With r2SCAN+rVV10, we obtain for the (001) surface of K3Mg2F7 (space group I4/mmm) an E_surf of 0.3 J/m².
With r2SCAN+rVV10, we obtain for a TlInS2-III(0001) slab an E_surf of 0.3 J/m².